Simulation summary

compound  space group  system  theory  remark  result
orthorhombic ZrMnP  Pnma  Hf substitutional on Zr (HfZr), 25% Hf-doped  hybrid DFT (HSE06)  -  density of states within about 0.4 eV of the Fermi level 0.361 states/eV per atom; spin polarisation near the Fermi level -1.68 %; net spin moment of the cell 9.296 μB; largest spin moment on one atom 3.017 μB
Y2InAlN4  Pm  neutral N vacancy (site 4 of 4), 32-atom cell, from the pure elements  MACE-MPA-0 (machine-learned potential)  -  defect formation energy 2.29 eV
tetragonal Mg2PtSn  P4/mmm  -  WC  doubtful: it includes the strain energy of another functional's geometry  energy of formation -0.52 eV per atom
InVO4  -  thin (001)-oriented layer, around 7 angstroms thick, outermost oxygen swapped out for selenium  DFT (PBEsol)  -  mean distance to the nearest neighbour 1.994 Å; height between the outermost atoms 8.399 Å; distance from a replaced site to the nearest atom of the rest of the film 2.441 Å
η-carbide-type Ti3Cu3O  -  Ag substitutional on Cu (AgCu) (6-fold site), site fraction 1/12  hybrid DFT (HSE06)  -  substitution energy 0.56 eV
orthorhombic Ba2Au2Sn(100) surface  Immm  d_slab = 4.8 Å  HSEsol  -  calculated band gap 0.36 eV
tetragonal CuInCl4  I-4  -  DFT (r2SCAN)  doubtful: two programs disagree under PBEsol  lattice constant a 5.428 Å
monoclinic Ag2PdF4(010) surface  P21/c  d_slab = 8.7 Å  hybrid DFT (HSE06)  -  calculated smallest direct gap 3.353 eV
BaSrCu2Si2  P-3m1  (11-20) surface, 8.2 Å film  PET-OMAD-S (machine-learned potential)  -  surface energy 0.89 J/m²
orthorhombic Ti2NbIn(001) surface  Cmcm  d_slab = 9.4 Å  AM05  -  work function 3.94 eV
monoclinic Ta2WMo8  C2/m  -  EAM (force field)  -  shear modulus (Hill average) 114.2 GPa; Young's modulus (Hill average) 299.0 GPa; Poisson's ratio (Hill average) 0.310; longitudinal speed of sound in a polycrystal 5.782 km/s; transverse speed of sound in a polycrystal 3.037 km/s; elastic Debye temperature 401.1 K
cubic Fe3Al  Fm-3m  Au substitutional on Fe (AuFe) (next to 8 Fe), site fraction 1/24  DFT (PBEsol)  doubtful  net spin moment of the cell 44.27 μB